First-principles data

crystal	case	method	remark	result
Rh_6 cluster on the clean MgO(100) surface	lowest form found, unreacted with the surface	rev-vdW-DF2	the same calculation in r2SCAN+rVV10 missed its lab check; the program warned about an electronic state	island binding energy per atom with respect to well-separated adatoms (> 0 if bound) 2.22 eV; adatom detachment energy (one atom, final state an isolated adatom) 3.03 eV; excess energy per atom relative to the bulk metal 2.17 eV; average energy per atom needed to remove all atoms of the cluster from the surface to vacuum as free atoms 3.94 eV; E_4 + E_2 − E_N (adsorbed clusters, N the total number of atoms) 4.48 eV; E_3 + E_3 − E_N (adsorbed clusters, N the total number of atoms) 4.71 eV
a 2-atom Al cluster on bare TiN(111), ending in Ti	lowest form found, unreacted with the surface	r2SCAN+rVV10	this method missed its lab check; the slab's magnetism may be an artefact	island binding energy per atom with respect to well-separated adatoms (> 0 if bound) 0.18 eV; adatom detachment energy (one atom, final state an isolated adatom) 0.35 eV; excess energy per atom relative to the bulk metal -0.25 eV; average energy per atom needed to remove all atoms of the cluster from the surface to vacuum as free atoms 3.99 eV
a 6-atom W cluster on α-cristobalite SiO2(101) with 4.9 NH2 per nm²	lowest form found, unreacted with the surface	r2SCAN+rVV10	this method missed its lab check; may include a change of the surface itself; rests on an intact structure that is metastable against reacting with the surface; the program warned about an electronic state; the surface is metastable, as it has a lower form	island binding energy per atom with respect to well-separated adatoms (> 0 if bound) 3.87 eV; adatom detachment energy (one atom, final state an isolated adatom) 5.12 eV; excess energy per atom relative to the bulk metal 3.55 eV; average energy per atom needed to remove all atoms of the cluster from the surface to vacuum as free atoms 4.81 eV; E_4 + E_2 − E_N (adsorbed clusters, N the total number of atoms) 6.35 eV; E_3 + E_3 − E_N (adsorbed clusters, N the total number of atoms) 7.40 eV
Rh_3 on tetragonal W₂N (β-Mo₂N type), clean (001) surface	lowest form found, including any reaction with the surface	RPBE	the same calculation in r2SCAN+rVV10 missed its lab check; it reacts with the surface, and a lower structure may well be missing; the surface is metastable, as it has a lower form	island binding energy per atom with respect to well-separated adatoms (> 0 if bound) 0.22 eV; excess energy per atom relative to the bulk metal -0.43 eV; average energy per atom needed to remove all atoms of the cluster from the surface to vacuum as free atoms 5.41 eV
aluminum cluster (n = 3) on a bare TaN(100) substrate in the distorted cubic phase	lowest form found, unreacted with the surface	r2SCAN+rVV10	this method missed its lab check; the slab's magnetism may be an artefact; a soft, vacancy-free slab, unlike the real crystal	island binding energy per atom with respect to well-separated adatoms (> 0 if bound) 0.15 eV; excess energy per atom relative to the bulk metal 0.21 eV; average energy per atom needed to remove all atoms of the cluster from the surface to vacuum as free atoms 3.53 eV
cluster of 3 Al atoms on freestanding single-layer MoS₂ with one S vacancy per 16 top-layer S sites	lowest form found, unreacted with the surface	rev-vdW-DF2	the same calculation in r2SCAN+rVV10 missed its lab check; each separated part has a vacancy of its own; a much lower form may have been missed; a cluster changed between flat and heaped in this method; the flat form isn't level	island binding energy per atom with respect to well-separated adatoms (> 0 if bound) 0.20 eV; adatom detachment energy (one atom, final state an isolated adatom) 0.05 eV
6-atom Sn cluster on clean Si(100), p(2×2) asymmetric-dimer reconstruction	lowest form found, unreacted with the surface	r2SCAN+rVV10	this method missed its lab check; may include a change of the surface itself; a larger cell may hold a lower, longer shape; the flat form isn't level	island binding energy per atom with respect to well-separated adatoms (> 0 if bound) 0.28 eV; adatom detachment energy (one atom, final state an isolated adatom) -0.13 eV
6-atom Ni nucleus on a Ti(0001) substrate	lowest form found, unreacted with the surface	RPBE	the same calculation in r2SCAN+rVV10 missed its lab check; a larger cell may hold a lower, longer shape; the slab's magnetism may be an artefact; a cluster changed between flat and heaped in this method	island binding energy per atom with respect to well-separated adatoms (> 0 if bound) 0.18 eV; adatom detachment energy (one atom, final state an isolated adatom) 0.21 eV; excess energy per atom relative to the bulk metal -0.43 eV; average energy per atom needed to remove all atoms of the cluster from the surface to vacuum as free atoms 4.56 eV; E_4 + E_2 − E_N (adsorbed clusters, N the total number of atoms) 0.33 eV; E_3 + E_3 − E_N (adsorbed clusters, N the total number of atoms) 0.35 eV
a 5-atom Bi cluster on Ta(110)	lowest form found, unreacted with the surface	r2SCAN+rVV10	this method missed its lab check; a larger cell may hold a lower, longer shape	island binding energy per atom with respect to well-separated adatoms (> 0 if bound) 0.04 eV; adatom detachment energy (one atom, final state an isolated adatom) -0.03 eV; average energy per atom needed to remove all atoms of the cluster from the surface to vacuum as free atoms 4.28 eV; E_3 + E_2 − E_N (adsorbed clusters, N the total number of atoms) -0.02 eV
a 5-atom In cluster on Ru(0001), with a quarter layer of O in hcp hollows (2×2)	lowest form found, unreacted with the surface	DFT (PBEsol)	the same calculation in r2SCAN+rVV10 missed its lab check	island binding energy per atom with respect to well-separated adatoms (> 0 if bound) 0.12 eV; adatom detachment energy (one atom, final state an isolated adatom) 0.16 eV; average energy per atom needed to remove all atoms of the cluster from the surface to vacuum as free atoms 3.22 eV; E_3 + E_2 − E_N (adsorbed clusters, N the total number of atoms) -0.07 eV
a 2-atom Ir cluster on bare monoclinic HfO2(-111)	lowest form found, unreacted with the surface	HSE06+D3(BJ)//r2SCAN+rVV10	the same calculation in r2SCAN+rVV10 missed its lab check; rests on an intact structure that is metastable against reacting with the surface	island binding energy per atom with respect to well-separated adatoms (> 0 if bound) 1.10 eV; adatom detachment energy (one atom, final state an isolated adatom) 2.20 eV; average energy per atom needed to remove all atoms of the cluster from the surface to vacuum as free atoms 3.83 eV
α-Al₂O₃(0001)-supported Cu_2 cluster (bare support)	lowest form found, unreacted with the surface	HSE06+D3(BJ)//r2SCAN+rVV10	the same calculation in r2SCAN+rVV10 missed its lab check; the flat form isn't level	island binding energy per atom with respect to well-separated adatoms (> 0 if bound) 1.06 eV; adatom detachment energy (one atom, final state an isolated adatom) 2.12 eV; average energy per atom needed to remove all atoms of the cluster from the surface to vacuum as free atoms 2.12 eV